Compound	Space group	System	Functional	Remark	Ballistic Landauer conductance per width [G₀/nm]	Area-normalized ballistic conductance [×10¹⁵ S/m²]	Bulk-normalized ballistic conductance per area	Conductivity relative to bulk at the same constant relaxation time	Majority-spin fraction of the ballistic conductance [%]
Co	P63/mmc	free-standing 1.06 nm thick (10-10) film, 10 atomic layers, both faces Co-terminated and cut 0.71 Å above the next layer, 300 K, current along [0001]	RPBE on rescaled PBEsol geometries	not checked against measurements	13.9	0.991	0.742	0.679	40